Computed values

## Ir(CH2CHCH2)3 adsorbate on Ir(211)
rev-vdW-DF2 results
shortest adsorbate-surface Ir-Ir bond length: 2.72 Å
shortest adsorbate-to-substrate C–Ir bond distance: 2.09 Å
shortest adsorbate-to-substrate H–Ir bond distance: 1.90 Å
r_max(C–C), adsorbate-internal bonds: 1.50 Å
longest Ir–C bond in the adsorbed species: 2.27 Å
adsorbate C–H bond length: 1.18 Å